Computed values

Task: estimate the ωB97X-D3(BJ) result for gaseous CdS (name: cadmium monosulfide).
Answer: zero-point energy correction 0.025 eV and harmonic frequency ω_e 398 cm⁻¹

Task: estimate the HSE06+rVV10 on r2SCAN+rVV10 geometries result for single Ga atom on unsupported 1H-phase MoS2 monolayer with one substitutional O at an upper-face S site (remark: not checked against measurements).
Answer: out-of-plane diffusion barrier across the sheet from the top side, from the landing site 5.17 eV and crossing barrier from the lower face to the upper face, with the landed adatom as initial state 4.72 eV

Q: What does transition-state theory on rev-vdW-DF2//r2SCAN+rVV10 give for (1-ethyl-1,4-cyclohexadiene)(ethylbenzene)ruthenium adsorbed on NH2/NH3-terminated AlN(0001), with NH2 on 3/4 and NH3 on 1/4 of the topmost Al atoms (1.00 nm² supercell, gas pressure 10 Pa) (remark: not checked against measurements; crowded by its periodic images; the polar slab has an unscreened field)?
A: The log10(equilibrium coverage) of the molecularly adsorbed species at 250 °C, as a fraction of sites and with reactions neglected is -7.3.

Q: What does PBEsol + Boltzmann transport give for O-covered hcp Ru(0001), 14.8 O atoms nm⁻², random deposition followed by annealing (2 structures sampled and averaged, surface repeat unit of 101 Å²) (remark: the same calculation in r2SCAN missed its lab check)?
A: The degree of diffuse electron scattering, 1 - p (0 when purely specular) is 0.523 and the (ρ − ρ_bulk)·d per surface of a thick film is 3.76 μΩ cm nm.